First-principles data

crystal, symmetry, system, method, remark, result
tetragonal CMg2N7YZr5, I4mm, -, r2SCAN, -, contrast of the reflectance between polarisations at 555 nm 7 points
trigonal BH3Pd6, P31m, -, r2SCAN, -, shear modulus 31 GPa; Young's modulus 86 GPa
monoclinic CuO6Ta2, P21/c, temperature: 300, HSE06, without scattering by spins, lattice thermal conductivity in its best direction at 300 K by the Boltzmann equation in HSE06 4.53 W/(m K); mean lattice thermal conductivity with one isotope of each element at 300 K by the Boltzmann equation in HSE06 4.19 W/(m K); lattice thermal conductivity along a at 300 K by the Boltzmann equation in HSE06 4.32 W/(m K); lattice thermal conductivity along b at 300 K by the Boltzmann equation in HSE06 4.08 W/(m K); lattice thermal conductivity along c at 300 K by the Boltzmann equation in HSE06 4.13 W/(m K)
cubic BeCr2S4, Fd-3m, "double counting: following, kelvin: 600", r2SCAN+DMFT at 600 K, -, "magnetic ions' share of the states at the poorer edge of the gap by DMFT, taken as 0 if there is no gap or a wide band sets it 63 %"
orthorhombic CrO4W, Cmmm, temperature: 300, r2SCAN+U, without scattering by spins, lattice thermal conductivity in its best direction at 300 K by the Boltzmann equation in r2SCAN+U 63.39 W/(m K); mean lattice thermal conductivity with one isotope of each element at 300 K by the Boltzmann equation in r2SCAN+U 41.13 W/(m K); lattice thermal conductivity along a at 300 K by the Boltzmann equation in r2SCAN+U 30.06 W/(m K); lattice thermal conductivity along b at 300 K by the Boltzmann equation in r2SCAN+U 28.19 W/(m K); lattice thermal conductivity along c at 300 K by the Boltzmann equation in r2SCAN+U 63.39 W/(m K)
tetragonal As3Cu4Sr, P4/mmm, (1 1 3)-oriented surface, r2SCAN, -, work function 3.96 eV
rhombohedral Ge3Si4Sr, R-3m, -, "Meep, on r2SCAN", -, wire-grid extinction ratio at 365 nm 54.9 dB; wire-grid transmittance at 365 nm 56 %
rhombohedral O6TeZn3, R-3, -, HSE06, -, calculated band gap 3.33 eV
ZrNb2C3, Immm, spin-orbit: if heavy, r2SCAN with the coupling to phonons, -, "Sommerfeld coefficient γ in r2SCAN, with any correction for spin-orbit coupling 7.46 mJ/(mol K²)"
wurtzite GaN, -, -, "PBEsol, with HSE06's band energies", -, "acoustic phonons' share of the holes' resistance, to the nearest 5% 40 %; momentum relaxation time of holes 53 fs; hole mobility along c, where the crystal is tetragonal, trigonal or hexagonal 49 cm²/(V s); hole mobility from full matrix elements, along the best axis 67 cm²/(V s); size of the Seebeck coefficient with 10¹⁸ holes per cm³, by that model 560 μV/K; holes' density-of-states mass on HSE06's bands 2.07 mₑ"
tetragonal F8N3O5Ti8, P4/mmm, "wavelength: 555, thickness: 200", "PBEsol, for the best-conducting or the mean polarisation", -, energy of the lowest plasmon for the best-conducting or the mean polarisation 1.94 eV
IrSiS, P21/c, -, HSE06, -, calculated band gap 1.87 eV
monoclinic I2SnSr3, C2/c, -, r2SCAN+rVV10, -, bulk modulus 23 GPa
rhombohedral GeO12Pb4Zr3, R3m, (10-14)-oriented surface, r2SCAN, -, surface energy 0.99 J/m2
Ba4Sr4PbFe4Hf2O16Br6, P-4m2, -, r2SCAN+U, -, net moment 0.00 μB/atom
orthorhombic Ga2KNaSb8, Pmn21, -, r2SCAN+rVV10, -, shear modulus 18 GPa; Young's modulus 43 GPa